First-principles data

CdSbAs in C2 | r²SCAN+rVV10 | heat of formation -0.1 eV/atom
orthorhombic germanium oxide in Fdd2 | r2SCAN | heat of formation -1.7 eV/atom; vs measured: GeO2 (quartz type, P3121): formation enthalpy = -131.7 kcal/mol
monoclinic Ba$_{4}$Ta$_{2}$O$_{9}$ in C2/c | HSE06 | heat of formation -3.0 eV/atom
orthorhombic Ti$_{4}$CN in Imma | r2SCAN | heat of formation -1.1 eV/atom
orthorhombic Nb$_{4}$GaB in Cmcm | r2SCAN | heat of formation -0.4 eV/atom
rhombohedral La$_{2}$CCl in R-3m | r2SCAN | heat of formation -1.3 eV/atom
tetragonal ordered HgSn$_{0.5}$Si$_{0.5}$P$_{2}$ in I-4 | r2SCAN | heat of formation -0.1 eV/atom
orthorhombic BaNd$_{2}$NiO$_{5}$ in Immm | r²SCAN+U | heat of formation -3.0 eV/atom